When an O atom (bonded to 1 In, 1 Ga and 1 Zn; 3.53 Å from the defect) at interstitial H (charge -1; as a hydroxyl; nearest metals Zn at 2.6 Å, Zn at 2.6 Å, In at 2.7 Å, Ga at 2.8 Å and Ga at 3.1 Å) in low-density amorphous InGaZnO₄ (4.75 g/cm³) is calculated with DFT (r2SCAN) (remark: not checked against measurements; a learned potential made the glass; metals trap two of the electrons, and in HSE06 such forms are almost never as stable as charge +1; without the cell's charged background, about 0.2 eV higher per unit of positive charge; with the core hole its sign may differ), the ΔE_B(O 1s, initial state) with respect to the pristine-film O average is -0.13 eV and the change in the atom's initial-state O 1s binding energy on introducing the defect is 0.15 eV.